DFT results

## Ba2Zn2PAsO in Cm, (010) surface, 10.1 Å film
GAM results
remark: doubtful: it includes the strain energy of another functional's geometry
E_surf: 0.62 J/m^2

## SrMg2O3 in Immm, (100) surface, 5.0 Å film
r²SCAN results
E_surf: 1.65 J/m^2

## Zr2Co2Cu in P4/mbm, (100) surface, 13.2 Å film
vdW-DF2 results
remark: doubtful: it includes the strain energy of another functional's geometry
E_surf: 1.61 J/m^2

## IrBa(11-20) in No. 194, thickness t = 7.9 Å
HSE results
remark: doubtful: it includes the strain energy of another functional's geometry
E_surf: 0.81 J/m^2

## PdSr3Ba2(010) in No. 71, thickness t = 11.9 Å
r2SCAN+rVV10 results
E_surf: 0.45 J/m^2

## Cu3Ag7(110) in No. 99, thickness t = 8.0 Å
r2SCAN+SOC results
remark: doubtful: it includes the strain energy of another functional's geometry
E_surf: 1.13 J/m^2

## NbCrTe5 in P21/m, (100) surface, 8.8 Å film
HSE results
remark: doubtful: it includes the strain energy of another functional's geometry
E_surf: 0.70 J/m^2

## Ni2RhFe(100) in No. 139, thickness t = 8.9 Å
HSE12s results
remark: doubtful: it includes the strain energy of another functional's geometry
E_surf: 1.42 J/m^2

## RbFrO4(010) in No. 12, thickness t = 4.3 Å
r²SCAN results
E_surf: 0.26 J/m^2

## Ti4CoAg in P4/mmm, (101) surface, 11.3 Å film
MACE-MPA-0 (machine-learned potential) results
E_surf: 1.93 J/m^2

## GaZn4Ca5(101) in No. 123, thickness t = 14.2 Å
r²SCAN results
E_surf: 0.89 J/m^2

## Sc2HfCu in P4/mmm, (110) surface, 6.7 Å film
LDA results
remark: doubtful: it includes the strain energy of another functional's geometry
E_surf: 1.64 J/m^2

## CaFeC in P4/nmm, (101) surface, 12.6 Å film
mBEEF results
remark: doubtful: it includes the strain energy of another functional's geometry
E_surf: 1.28 J/m^2

## SnPd2(010) in No. 62, thickness t = 8.7 Å
BLYP results
remark: doubtful: it includes the strain energy of another functional's geometry
E_surf: 0.60 J/m^2

## SnAg2SSe2(010) in No. 36, thickness t = 10.9 Å
GGA-PBEsol results
E_surf: 0.25 J/m^2

## CoAlGe in P4/nmm, (100) surface, 7.8 Å film
SOGGA results
remark: doubtful: it includes the strain energy of another functional's geometry
E_surf: 1.74 J/m^2